DFT results

a free-standing (100) film of 4 cation layers cut from body-centred tetragonal (P42/mnm) AlN, indexed on a 5.3 × 5.3 × 3.1 Å cell, bare
functional: HSE06 on r2SCAN+rVV10 geometries
remark: not checked against measurements; the k-mesh can miss a band edge
Eea relative to the bulk conduction-band edge (mean of both sides): 1.38 eV

the gas-phase reaction SnMe3(OMe) → SnHMe3 + HCHO
functional: ωB97M(2)//PBE0-D3(BJ)
remark: not checked against measurements
single-step barrier height in enthalpy at 298 K: 219.5 kJ mol⁻¹

the gas-phase dissociative ionization e⁻ + AlMe3(CO) → AlMe2(CO) + CH3⁺ + 2 e⁻
functional: PBE0-D3(BJ)//ωB97X-D3(BJ)
remark: not checked against measurements
thermodynamic threshold energy at 0 K: 12.78 eV

bare (-111) surface of monoclinic HfO₂, B atom (bonded to 4 H and B; one of 2 alike) of intact adsorbed B2H6, coverage = 0.76/nm2
functional: HSE06 ΔSCF on r2SCAN+rVV10 geometries
remark: its lab check passed, but had no case like this; at best metastable, as a reacted form is lower
B 1s BE (vs. E_vac of the adsorbate-free surface, one-point calibration to experiment): 195.94 eV

rhombohedral ZnInGaO₄ (indium gallium zinc oxide) in R3m, No. 160, N_O center, ordered model, neutral defect with 1 unpaired electron, O site with 3 Ga and 1 Zn nearest neighbors, defect density 1e20 cm⁻³, orientational average
functional: PBEsol (partly with r2SCAN force constants) + T-matrix and Boltzmann transport
remark: the same calculation in r2SCAN missed its lab check; leaves out scattering by the defect's spin or reorientation; the real, disordered material conducts heat much less well; probably a little high, from the phonon mesh
phonon thermal conductivity degradation (T = 300 K): 3.7 %
excess thermal resistivity at room temperature: 1.6 m K/kW

the aqueous cleavage of the Si-O bond of Si(CH3)3-OH (a cluster model of a low-k organosilicate) by HF with H3O⁺, 3 further explicit waters, etchant at 1 mol/L, its parts already together, direct path with no adduct
functional: r2SCAN-D4/SMD//B3LYP-D4
remark: this method missed its lab check; the change with temperature is unreliable
decadic logarithm of the Eyring–Polanyi rate per bond in s⁻¹ at 80 °C with the pre-formed etchant complex at 1 mol dm⁻³: 2.7

reaction ClCN(g) + e⁻ → Cl⁺(g) + CN⁻(g) + e⁻, parent molecule: cyanogen chloride
functional: B2GP-PLYP-D3(BJ)//ωB97X-D3(BJ)
remark: not checked against measurements
thermodynamic threshold energy at 0 K: 13.37 eV

pristine RuAl (110) facet, O atom (bonded to 2 Al and 2 Ru of the surface) of reacted NO (split into N (on Al and Ru) and O (on Al and Ru)), coverage = 1.00/nm2
functional: PBEsol ΔSCF on r2SCAN+rVV10 geometries
remark: its lab check passed, but had no case like this; other products may be lower
O 1s core-level binding energy relative to EF (calibrated against one experimental peak): 529.81 eV